Calculated properties

tetragonal TiGeO4 (I-4m2) by r²SCAN -> mean longitudinal optical phonon energy 94 meV
MgGa2Se4 (I-4) by r2SCAN+rVV10 and r2SCAN -> mean longitudinal optical phonon energy 33 meV
spinel ZnAl2Se4 by r²SCAN -> mean longitudinal optical phonon energy 41 meV
orthorhombic Mg2GeS4 (Pnma) by r²SCAN -> mean longitudinal optical phonon energy 45 meV
monoclinic CuP2 (P21/c) by r²SCAN -> mean longitudinal optical phonon energy 25 meV
Hg2CdS3 (Cc) by r2SCAN+rVV10 and r2SCAN -> mean longitudinal optical phonon energy 25 meV
B1 AlN by r²SCAN -> mean longitudinal optical phonon energy 112 meV
orthorhombic RbAuSe (Cmcm) by r2SCAN+rVV10 and r2SCAN -> mean longitudinal optical phonon energy 13 meV
PaOBr3 (C2/m) by r2SCAN+rVV10 and r2SCAN -> mean longitudinal optical phonon energy 37 meV
hexagonal Na6WP4 (P63mc) by r²SCAN -> mean longitudinal optical phonon energy 32 meV
monoclinic CaY2Te4 (P2/m) by r2SCAN+rVV10 and r2SCAN -> mean longitudinal optical phonon energy 24 meV
orthorhombic SrCaZnAs2 (Cmc21) by r2SCAN+rVV10 and r2SCAN -> mean longitudinal optical phonon energy 26 meV
hexagonal SrGaSbO (P63mc) by r²SCAN -> mean longitudinal optical phonon energy 33 meV
monoclinic Ba2CaAs2 (P21/c) by r2SCAN+rVV10 and r2SCAN -> mean longitudinal optical phonon energy 19 meV
wurtzite-derived ZnTiN2 by r²SCAN -> mean longitudinal optical phonon energy 87 meV
rhombohedral TlDyS2 (R-3m) by r2SCAN+rVV10 and r2SCAN -> mean longitudinal optical phonon energy 28 meV
anorpiment (As2S3) (P-1) by r2SCAN+rVV10 and r2SCAN -> mean longitudinal optical phonon energy 34 meV
tetragonal AgCuCdSiTe4 (I-4) by r2SCAN+rVV10 and r2SCAN -> mean longitudinal optical phonon energy 19 meV
cubic Sr2AlVO6 (Fm-3m) by r²SCAN -> mean longitudinal optical phonon energy 84 meV
P-Cu2WS4 by r2SCAN+rVV10 and r2SCAN -> mean longitudinal optical phonon energy 46 meV
SrY2O4 (Fd-3m) by r²SCAN -> mean longitudinal optical phonon energy 66 meV
orthorhombic Ca5VN5 (Pbcm) by r²SCAN -> mean longitudinal optical phonon energy 57 meV
monoclinic Ba2SrIn2As4 (C2/m) by r2SCAN+rVV10 and r2SCAN -> mean longitudinal optical phonon energy 20 meV
orthorhombic InGaS3 (Cmc21) by r2SCAN+rVV10 and r2SCAN -> mean longitudinal optical phonon energy 37 meV
rhombohedral HfZrRh2Sb2 (R3m) by r²SCAN -> mean longitudinal optical phonon energy 29 meV
Li(H2SeO3)(HSeO3) (Pc) by r²SCAN -> mean longitudinal optical phonon energy 69 meV
orthorhombic BaNiC2 (Amm2) by r²SCAN -> mean longitudinal optical phonon energy 24 meV
orthorhombic BaEr2S4 (Pnma) by r²SCAN -> mean longitudinal optical phonon energy 36 meV
cubic SrCa3O4 (Pm-3m) by r²SCAN -> mean longitudinal optical phonon energy 63 meV
BaSr2O3 (Immm) by r²SCAN -> mean longitudinal optical phonon energy 52 meV
trigonal Sc2O2S (P-3m1) by r²SCAN -> mean longitudinal optical phonon energy 68 meV
orthorhombic SnO (Pmn21) by r2SCAN+rVV10 and r2SCAN -> mean longitudinal optical phonon energy 57 meV